Computed values

pristine In–O bond near the a-SiO2/a-InGaZnO4 interface (structural model 2), 0.2 Å into the amorphous SiO2 from interface 2, total charge 0, reaction: In-O + H2O → In-OH + H-O; HISS + transition-state theory with a kT/h prefactor (remark: one path at one site in one model; the bonds that change differ from those named; not checked against measurements); log10(k_reverse [s⁻¹]) at 125 °C, incl. ZPE: 6.2; log10(k_reverse [s⁻¹]) at 400 °C, incl. ZPE: 9.1